Calculated properties

amorphous Ga2O3, Ga atom (bonded to 4 O at 1.83 to 1.95 Å), defect-free, quenched sample 5 | HSE06 on r²SCAN geometries (remark: such values missed their lab check; a learned potential made the glass) | ⁷¹Ga NMR quadrupolar coupling parameter C_Q: 20.1 MHz
non-crystalline InGaZnO4 formed by cooling at 3 kelvin per picosecond, Ga atom (bonded to 4 O at 1.82 to 1.86 Å) (the 2nd highest in coupling of 3 such), quenched, defect-free, sample ID 6 | HSE06 on r²SCAN geometries (remark: such values missed their lab check; a learned potential made the glass; the sign means little, as η is near 1) | ⁷¹Ga NMR quadrupolar coupling parameter C_Q: -8.5 MHz
amorphous In-Ga-Zn oxide (In:Ga:Zn = 1:4:1), Ga atom (with a share of the trapped electrons; neighbours O at 1.86, 1.87 and 2.03 Å; nearest metal Ga at 2.60 Å; 2.44 Å from the defect) at interstitial H (charge -1; as a hydroxyl; nearest metals Ga at 2.4 Å, Ga at 2.4 Å, Ga at 2.5 Å, In at 2.6 Å and Ga at 2.8 Å) | LAK on r²SCAN geometries (remark: such values missed their lab check; a learned potential made the glass; metals trap two of the electrons, and in HSE06 such forms are almost never as stable as charge +1; includes a lasting rearrangement of the glass) | ⁷¹Ga NMR quadrupolar coupling parameter C_Q: 28.3 MHz | quadrupole asymmetry parameter η: 0.57
amorphous gallium zinc oxide with an atomic Ga:Zn ratio of 2:1, Ga atom (bonded to 4 O; 3.78 Å from the defect) at interstitial H (charge -1; as a hydroxyl; nearest metals Ga at 2.3 Å, Zn at 2.4 Å, Ga at 2.5 Å, Ga at 2.5 Å and Zn at 2.7 Å) | r2SCAN (remark: such values missed their lab check; a learned potential made the glass; metals trap two of the electrons; includes a lasting rearrangement of the glass) | ⁷¹Ga NMR quadrupolar coupling parameter C_Q: 16.8 MHz | quadrupole asymmetry parameter η: 0.31
amorphous gallium zinc oxide with an atomic Ga:Zn ratio of 5:1, Ga atom (with a share of the trapped electrons; neighbours O at 1.81, 1.98 and 2.02 Å; nearest metal Ga at 2.32 Å; 2.51 Å from the defect) at an O vacancy holding one H (charge -1; as H on metal; the missing O was bonded to 3 Ga; nearest metals Ga at 1.8 Å, Ga at 1.8 Å, Ga at 2.5 Å, Ga at 3.4 Å and Ga at 3.7 Å) | LAK on r²SCAN geometries (remark: such values missed their lab check; a learned potential made the glass; metals trap two of the electrons) | ⁷¹Ga NMR quadrupolar coupling parameter C_Q: -37.0 MHz | quadrupole asymmetry parameter η: 0.34
amorphous gallium zinc oxide with an atomic Ga:Zn ratio of 1:1, Ga atom (bonded to 4 O; 3.27 Å from the defect) at interstitial H (charge -1; as a hydroxyl; nearest metals Zn at 2.5 Å, Zn at 2.6 Å, Zn at 3.0 Å, Ga at 3.0 Å and Zn at 3.2 Å) | HSE06 on r²SCAN geometries (remark: such values missed their lab check; a learned potential made the glass; metals trap two of the electrons) | ⁷¹Ga NMR quadrupolar coupling parameter C_Q: 27.5 MHz
amorphous In-Ga-Zn oxide (In:Ga:Zn = 1:2:1), Ga atom (bonded to 4 O and 1 H; to 4 O without the defect; 2.06 Å from the defect) at an O vacancy with two H 2.2 and 4.7 Å away (charge +2; as one H on metal and a hydroxyl; the missing O was bonded to 2 In, 1 Ga and 1 Zn; the metals nearest to the vacant site are Zn at 2.0 Å, Ga at 2.1 Å, In at 2.5 Å, In at 2.9 Å and Ga at 3.2 Å) | r2SCAN (remark: such values missed their lab check; a learned potential made the glass) | ⁷¹Ga NMR quadrupolar coupling parameter C_Q: -14.1 MHz | quadrupole asymmetry parameter η: 0.67
amorphous gallium zinc oxide with an atomic Ga:Zn ratio of 1:2, Ga atom (bonded to 4 O; 3.47 Å from the defect) at interstitial H (charge -1; as a hydroxyl; nearest metals Ga at 2.3 Å, Zn at 2.4 Å, Zn at 2.6 Å, Zn at 2.7 Å and Zn at 3.0 Å) | r2SCAN (remark: such values missed their lab check; a learned potential made the glass; metals trap two of the electrons, and in HSE06 such forms are almost never as stable as charge +1; includes a lasting rearrangement of the glass) | ⁷¹Ga NMR quadrupolar coupling parameter C_Q: 14.7 MHz | quadrupole asymmetry parameter η: 0.30
amorphous In-Ga oxide (In:Ga = 2:1), Ga atom (bonded to 5 O at 1.84 to 2.05 Å), defect-free, quenched sample 4 | r2SCAN (remark: such values missed their lab check; a learned potential made the glass) | ⁷¹Ga NMR quadrupolar coupling parameter C_Q: 15.0 MHz | quadrupole asymmetry parameter η: 0.06
amorphous In-Ga oxide (In:Ga = 1:2), Ga atom (with a share of the trapped electrons; neighbours O at 1.84, 1.90 and 1.93 Å; nearest metal Ga at 2.62 Å; 1.62 Å from the defect) at an O vacancy with one H 2.3 Å away (charge -1; as H on metal; the missing O was bonded to 1 In and 3 Ga; the metals nearest to the vacant site are Ga at 1.6 Å, Ga at 1.7 Å, Ga at 2.3 Å, In at 2.7 Å and Ga at 3.3 Å) | LAK on r²SCAN geometries (remark: such values missed their lab check; a learned potential made the glass; metals trap two of the electrons, and in HSE06 such forms are almost never as stable as charge +1) | ⁷¹Ga NMR quadrupolar coupling parameter C_Q: -13.7 MHz | quadrupole asymmetry parameter η: 0.75
amorphous In-Ga oxide (In:Ga = 1:1), Ga atom (bonded to 6 O; to 5 O without the defect; 3.95 Å from the defect) at interstitial H (charge -1; as H on metal; nearest metals In at 1.8 Å, In at 2.2 Å, In at 2.5 Å, Ga at 3.0 Å and Ga at 3.2 Å) | HSE06 on r²SCAN geometries (remark: such values missed their lab check; a learned potential made the glass; usually not the lowest form at this charge) | ⁷¹Ga NMR quadrupolar coupling parameter C_Q: -24.5 MHz
amorphous multicomponent oxide with In, Ga and Zn cations in a mole ratio of 3:2:1, Ga atom (bonded to 4 O; 3.48 Å from the defect) at an O vacancy holding one H (charge -1; as H on metal; the missing O was bonded to 1 In, 2 Ga and 1 Zn; nearest metals Ga at 1.8 Å, Ga at 2.2 Å, In at 2.5 Å, Ga at 3.0 Å and Zn at 3.2 Å) | r2SCAN (remark: such values missed their lab check; a learned potential made the glass; it may ionize in a larger cell; metals trap two of the electrons, and in HSE06 such forms are almost never as stable as charge +1; includes a lasting rearrangement of the glass) | ⁷¹Ga NMR quadrupolar coupling parameter C_Q: -11.5 MHz | quadrupole asymmetry parameter η: 0.67